Crystal & Symmetry & System & Functional & Remark & Result \\
\hline
Zn$_6$Zr$_5$Y & Immm & - & r2SCAN meta-GGA & - & real relative permittivity (n² − k²) at 633 nm 4.6; imaginary part of the dielectric function at 633 nm 26 \\
RuNiBa$_3$SbO$_9$ & P$\bar{3}$m1 & - & r2SCAN+U & - & in-plane (ab) hole effective mass 3.8 m0 \\
IrLa$_4$Te$_2$S & P2/m & - & r2SCAN+rVV10 & - & principal component of the electric field gradient at the sulfur site 0.46 ×10²¹ V/m²; η$_Q$(S) 0.60; absolute value of the nuclear quadrupole coupling constant of sulfur 0.779 MHz; maximum sulfur nuclear quadrupole resonance (NQR) frequency 0.413 MHz \\
NaEuTiNbO6F & Imma & - & r2SCAN shifted to the HSE06 gap & - & long-wavelength index of refraction 2.12; clamped-ion dielectric permittivity ε(∞) 4.50; index of refraction at 589 nm 2.24; birefringence in the long-wavelength limit 0.067; birefringence at 589 nm 0.122; direct absorption onset at α = 1 μm⁻¹ 2.51 eV \\
Pd$_3$CoAs$_2$ & Ibam & - & r2SCAN meta-GGA & - & first-neighbor distance r(Co–As) 2.31 Å; first-neighbor distance r(Pd–As) 2.42 Å \\
Ba$_5$TeSe$_4$ & Immm & - & r2SCAN+rVV10 & - & calculated band-gap energy 2.10 eV \\
SnCo$_2$Y$_2$GeC & Cm & 119Sn Mössbauer effect & r2SCAN meta-GGA & - & δ(Sn) relative to CaSnO$_3$ or SnO$_2$ 1.77 mm/s; electric quadrupole splitting at the tin nucleus -1.06 mm/s; principal component of the electric field gradient at the tin site 12.8 ×10²¹ V/m²; η$_Q$(Sn) 0.07 \\
Bi2 La1 S6 Sr1 & No. 14 & - & r2SCAN shifted to the HSE06 gap + spin-orbit coupling & - & calculated offset of the absorption onset above the band gap 0.53 eV; direct absorption onset at α = 10 μm⁻¹ 2.22 eV; direct optical absorption coefficient α at λ = 589 nm 8.9 per μm; ideal solar cell efficiency η (thickness L = 0.5 μm, direct absorption) 17.3 % \\
Ca2MgPd4Ga3 & P-4m2 & - & r2SCAN meta-GGA & - & first-neighbor distance r(Pd–Ga) 2.50 Å; first-neighbor distance r(Mg–Pd) 2.63 Å; first-neighbor distance r(Ca–Pd) 3.15 Å \\
PdMgBa & Cmcm & - & r2SCAN+rVV10 & - & real relative permittivity (n² − k²) at 633 nm -5.4; imaginary part of the dielectric function at 633 nm 8.9 \\
Fe$_4$BaSb$_2$O$_{12}$ & I4/m & - & HSE06 hybrid DFT & - & largest unsigned sphere-projected magnetic moment among iron sites 3.99 μ_B \\
Ru$_5$CoMn$_6$ & Immm & - & r2SCAN meta-GGA & - & partial DOS of Mn 3d states at E$_F$ per eV and Mn atom 0.30; partial DOS of Co 3d states at E$_F$ per eV and Co atom 0.35; partial DOS of Ru 4d states at E$_F$ per eV and Ru atom 0.70 \\
Li$_2$OHI & Pnma & - & r2SCAN shifted to the HSE06 gap + spin-orbit coupling & - & long-wavelength index of refraction 1.68; clamped-ion dielectric permittivity ε(∞) 2.81; index of refraction at 589 nm 1.71; birefringence in the long-wavelength limit 0.050; birefringence at 589 nm 0.053; V-number 31 \\
ErLiCs$_2$Br$_6$ & R$\bar{3}$m & - & r2SCAN+rVV10 & 4f levels left out & calculated minimum direct energy gap 4.74 eV \\
RhMoP & P$\bar{6}$2m & - & r2SCAN meta-GGA & - & (ρλ)_max (worst transport axis) 33.3 ×10⁻¹⁶ Ω m² \\
Ga$_5$Ru$_6$Sc & Immm & - & r2SCAN meta-GGA & - & net spin moment 0.15 μB per atom \\
NbTe$_2$ & Fmm2 & - & r2SCAN+rVV10 & - & density of states at the Fermi energy 0.38 per eV per atom \\
GaNiCoSc & F$\bar{4}$3m & - & r2SCAN meta-GGA & - & avg. Bader charge (Sc) 1.48 e; avg. Bader charge (Co) -0.52 e; avg. Bader charge (Ni) -0.78 e; avg. Bader charge (Ga) -0.17 e \\
Cr$_2$WSi$_6$ & C222 & - & r2SCAN meta-GGA & - & first-order pressure coefficient of the electronic gap -0.1 meV/GPa; calculated band-gap deformation potential dE_g/d ln V 0.02 eV; calculated V(∂E$_g$^dir/∂V) -1.22 eV; bulk modulus B 220 GPa \\
PdCd$_6$O$_8$ & Fm$\bar{3}$m & - & HSE06 hybrid DFT & - & calculated minimum direct energy gap 1.52 eV; calculated electronic band gap E$_g$ with SOC included 1.48 eV \\
CoMoTi$_6$ & I4/mmm & - & r2SCAN meta-GGA & - & avg. Bader vol. (Ti) 14.5 Å3; avg. Bader vol. (Mo) 22.4 Å3; avg. Bader vol. (Co) 18.6 Å3 \\
Sn$_3$NiBa & Pmn2$_1$ & - & r2SCAN meta-GGA & - & bare intraband plasma frequency ħω_p 1.85 eV; minimum unscreened plasma energy over polarizations 1.51 eV; energy of the lowest plasmon mode 11.51 eV; plasmonic quality factor −ε$_1$/ε$_2$ at 633 nm 0.34; solar absorptivity of the opaque material 39 %; light transmittance τ$_v$ of a 10 nm layer 24 % \\
dorallcharite (TlFe$_3$S$_2$O$_{14}$H$_6$) & - & - & r2SCAN+U & - & electron density-of-states effective mass 9.2 m0; effective DOS N$_c$ (T = 300 K) 7e+20 per cm³; splitting between the lowest CB and the next like-spin CB 0.00 eV; energy offset to the CBM of the other spin channel 0.19 eV; m$_h$ 1.5 m0; effective hole mass for density of states calculations 1.0 m0 \\
In$_2$Pd$_5$Mg & I4/mmm & - & r2SCAN meta-GGA & - & CIELAB lightness L* 80; redness (a*) 3; CIELAB b* 7; CIELAB chroma C* 7 \\